First-principles data

At the r2SCAN level, wurtzite beryllium selenide shows a specific heat c<sub>v</sub> at 298 K of 0.449 J g⁻¹ K⁻¹.

According to r2SCAN, barium chlorovanadate apatite has a specific heat c<sub>v</sub> at 298 K of 0.389 J g⁻¹ K⁻¹.